Calculated properties

| Formula | Space group | System | Functional | Remark | Result |
|---|---|---|---|---|---|
| the reaction Nb(Cp)* + H* → Nb* + CpH* on Si-terminated NbSi2(10-12) | - | - | harmonic transition-state theory on rev-vdW-DF2 | this method missed its lab check on barriers; the saddle has no imaginary mode on a rigid slab; the saddle is only one stage's, and another may be higher; the barrier may be too low, as DFT didn't follow the whole path; DFT didn't follow the whole path | log10 of the forward rate constant in s⁻¹ (200 °C, per site at unit coverages) -27.9; log10 of the forward rate constant in s⁻¹ (300 °C, per site at unit coverages) -21.0; log10 of the forward rate constant in s⁻¹ (400 °C, per site at unit coverages) -16.1 |
| single Au adatom on a free-standing pristine 1H-NbS2 monolayer | - | - | rev-vdW-DF2 | not checked against measurements | barrier to pass through the sheet from where it lands 2.90 eV |
| La interstitial in a-Si2N2O | - | EF = (E_VBM + E_CBM)/2 | r²SCAN | not checked against measurements; a learned potential made the glass; the guest binds to a flaw of the glass in some cells | most stable charge state 1 e |
| bare Cu(111) surface | - | reaction RuO4 → RuO3* + O* at a full inhibitor layer of butylphosphonic acid (bound by BuPO3H2 → PC4H10O3* + ½ H2; 5.4 per nm²), 1.48 nm² surface unit cell | r²SCAN+rVV10 | not checked against measurements; the inhibitors move aside, over an unknown barrier | reaction energy (from the separated reactants to the adsorbed products) 0.49 eV |
| an O vacancy in amorphous In-Ga-Zn oxide (In:Ga:Zn = 1:1:2) | - | mean over samples | HSE06 (relaxed in HSE06) + transition-state theory with r²SCAN prefactors | a learned potential made the glass; not checked against measurements | log10 of the defect's diffusivity in cm²/s (at 100 °C, Fermi level at the conduction band minimum, with trapping at charge 0) -19.4; log10 of the defect's diffusivity in cm²/s (at 200 °C, Fermi level at the conduction band minimum, with trapping at charge 0) -15.5; log10 of the defect's diffusivity in cm²/s (at 300 °C, Fermi level at the conduction band minimum, with trapping at charge 0) -13.0; log10 of the defect's diffusivity in cm²/s (at 400 °C, Fermi level at the conduction band minimum, with trapping at charge 0) -11.3 |
| C54 TiSi2(001) / 7.7 C atoms per nm² / bcc Mo(110) junction | - | stacking order from bottom to top, 4:11 coincidence of surface cells, maximum strain 2%, 13° twist between close-packed rows of successive crystals, axes chosen so that a < b < c | PBEsol + Landauer transport | the same calculation in r2SCAN missed its lab check on sharp joins of pure metals; an idealized interface; a lower structure may exist | specific resistance 1.95 fΩ m²; mean electron reflection probability (incident from the lower TiSi2) 43.0 %; mean electron reflection probability (incident from the upper Mo) 74.6 %; Landauer conductance per area 0.3023 ×10¹⁵ S/m² |
| a-InGaZnO (In:Ga:Zn = 5:1:6) | - | Zn atom (bonded to 4 O; 3.37 Å from the defect) at interstitial H (charge +1; as a hydroxyl; nearest metals Zn at 2.4 Å, Zn at 2.5 Å, In at 2.5 Å, Zn at 2.5 Å and Ga at 2.6 Å) | LAK on r²SCAN geometries | such values missed their lab check; a learned potential made the glass | quadrupole coupling C_Q of ⁶⁷Zn 14.1 MHz |
| the gas-phase dissociative ionization e⁻ + HfMeCl3 → HfCl3 + CH3⁺ + 2 e⁻ | - | - | ωB97M-V//ωB97X-D3(BJ) | not checked against measurements | thermochemical threshold energy at 0 K 13.15 eV |
| Ni | Fm-3m, no. 225 | vacancy-mediated Pt diffusion on the Ni sublattice, path: the lowest for long-range travel | GGA-PBEsol | a rival form or path lies close; the same calculation in RPBE missed its lab check | lowest principal value of the saddle's elastic dipole less the ground state's orientation average (positive if it expands the crystal) -4.3 eV; middle principal value of the saddle's elastic dipole less the ground state's orientation average (positive if it expands the crystal) 0.3 eV; highest principal value of the saddle's elastic dipole less the ground state's orientation average (positive if it expands the crystal) 8.4 eV |
| Si-I | - | F_i-F_i, C_2h configuration in charge state 0 | PBEsol at r²SCAN's lattice | further local modes may be missing | bond length F-Si (the 2nd shortest at the defect, 64-site cell, one k-point) 1.786 Å; bond length F-Si (the shortest at the defect, 64-site cell, one k-point) 1.786 Å |
| Si substitution for W at the (114)[1-10] symmetric tilt GB in C11b-type WSi2 | - | 1 antisite/0.82 nm² | r²SCAN | not checked against measurements | Rice-Wang change in the work of separation per antisite atom (negative if embrittling) (antisite atom at its most stable site on either fracture surface) -2.10 eV; change in the work of separation per area (antisite atom at its most stable site on either fracture surface) -0.41 J/m²; free-surface segregation energy from a substitutional site in bulk WSi2 (negative if bound) (antisite atom at its most stable site on either fracture surface) -5.13 eV |
| neutral He atom interacting with a neutral Ru atom in vacuum | - | pair energy minus the sum of the isolated-atom energies, lowest state found | scalar-relativistic LDA | not checked against measurements | interaction energy (0.07 Å apart) 10361.2 eV; interaction energy (0.1 Å apart) 6032.7 eV; interaction energy (0.125 Å apart) 4166.0 eV; interaction energy (0.15 Å apart) 3017.0 eV; interaction energy (0.2 Å apart) 1764.3 eV; interaction energy (0.25 Å apart) 1145.6 eV |